| Crystal | Case | Functional | Remark | TS energy shift, covered minus clean surface, gas-referenced [eV] |
|---|---|---|---|---|
| reaction Rh(acac)(cod)* → Rh(cyclo[CH2CH2CHCHCH2CHCHCH])(acac)* + H* on Rh(211) precovered with 11.2 H per nm² | 1.78 nm² cell, acac: acetylacetonate, cod: 1,5-cyclooctadiene | RPBE//rev-vdW-DF2 | the clean surface was searched harder than the layer; it binds differently on the clean surface | 1.71 |
| reaction MoCp2Cl2* → Mo(cyclo[CCHCHCHCH])CpCl2* + H* on Mo(110) precovered with 1.7 (Cp) per nm² | simulation cell of 1.75 nm² in the surface plane | RPBE//rev-vdW-DF2 | the barrier may be too low, as DFT didn't follow the whole path | 0.84 |
| surface step MoI4* + H* → MoI3* + HI* on Si-terminated tetragonal MoSi2(112) with 7.3 H per nm² already adsorbed | simulation cell of 1.24 nm² in the surface plane | rev-vdW-DF2 | this method missed its lab check on clean surfaces' barriers; the surface itself rearranges; the layer rearranges into a higher form than its reference, and a lower one may exist; the clean surface was searched harder than the layer; only an estimate, as no saddle converged | 1.94 |
| reaction MoI4* → MoI3* + I* on Si-terminated Mo3Si(110) precovered with 7.4 CH3 per nm² | simulation cell of 1.35 nm² in the surface plane | rev-vdW-DF2 | this method missed its lab check on clean surfaces' barriers; the layer has a lower arrangement that the search missed; the layer rearranges into a higher form than its reference, and a lower one may exist; only an estimate, as no saddle converged; it binds differently on the clean surface | 3.87 |
| reaction Ru(dmpd)2* → Ru(dmpd)* + dmpd* on Ru(0001) precovered with 5.0 H per nm² | 1.59 nm² cell, dmpd: 2,4-dimethylpentadienyl | rev-vdW-DF2 | this method missed its lab check on clean surfaces' barriers; the barrier may be far too high, as the path may not begin at the reactant's lowest pose; the search may have missed a lower arrangement of the layer; the clean surface's value is doubtful; the clean surface was searched harder than the layer; DFT didn't follow the whole path; the saddle is mainly another motion than the bond's breaking; it binds differently on the clean surface | 0.67 |
| SiH2I2* → SiH2I* + I* on F-precovered, Si-terminated NbSi2(10-12) (16.3 F/nm²) | simulation cell of 1.53 nm² in the surface plane | r²SCAN+rVV10//rev-vdW-DF2 | the same calculation in rev-vdW-DF2 missed its lab check on clean surfaces' barriers; the layer has a lower arrangement that the search missed; the surface itself rearranges; the layer rearranges into a higher form than its reference, and a lower one may exist; may include a further rebuilding of the surface; only an estimate, as no saddle converged; it binds differently on the clean surface | 3.59 |
| Ir(111) surface step CH3CH2OH(a) → CH3CH2O(a) + H(a) (1.9 MeCp/nm² preadsorbed) | simulation cell of 1.61 nm² in the surface plane | RPBE//rev-vdW-DF2 | it binds differently on the clean surface; the clean surface's cell may differ in width | 0.26 |
| the reaction NiCl2* → NiCl* + Cl* on Ni/Si-terminated NiSi(111) precovered with 5.2 I per nm² | 1.16 nm² cell | r²SCAN+rVV10//rev-vdW-DF2 | the same calculation in rev-vdW-DF2 missed its lab check on clean surfaces' barriers; the barrier may be too high, as the path starts above the reactants' lowest state; the saddle has no imaginary mode on a rigid slab; the layer rearranges into a higher form than its reference, and a lower one may exist; the saddle is mainly another motion than the bond's breaking | 1.56 |
| reaction ScCp3* → Sc(cyclo[CCHCHCHCH])Cp2* + H* on Al/Sc-terminated Al3Sc(111) precovered with 6.9 CH3 per nm² | simulation cell of 2.03 nm² in the surface plane | optB88-vdW//rev-vdW-DF2 | the same calculation in rev-vdW-DF2 missed its lab check on clean surfaces' barriers; the surface itself rearranges; the layer rearranges into a higher form than its reference, and a lower one may exist; it binds differently on the clean surface | 0.92 |
| elementary step SiHCl3* → SiHCl2* + Cl* on CoSi(100) (Co/Si termination, PF3 precoverage 4.3 nm⁻²) | simulation cell of 1.17 nm² in the surface plane | r²SCAN+rVV10//rev-vdW-DF2 | the same calculation in rev-vdW-DF2 missed its lab check on clean surfaces' barriers; the saddle has no imaginary mode on a rigid slab; an earlier saddle may be higher; the slab's lower magnetic state isn't used; it binds differently on the clean surface | 1.75 |
| the reaction HCl* → Cl* + H* on Si-terminated PtSi(011) (axes b < a < c) precovered with 7.6 Pt per nm² | 1.58 nm² cell | RPBE//rev-vdW-DF2 | the layer has a lower arrangement that the search missed; the saddle has no imaginary mode on a rigid slab; it binds differently on the clean surface | -0.01 |
| the reaction SiH2I2* → SiH2I* + I* on Si-terminated TaSi2(10-12) precovered with 11.8 Si per nm² | 1.53 nm² cell | r²SCAN+rVV10//rev-vdW-DF2 | the same calculation in rev-vdW-DF2 missed its lab check on clean surfaces' barriers; it binds differently on the clean surface | 0.76 |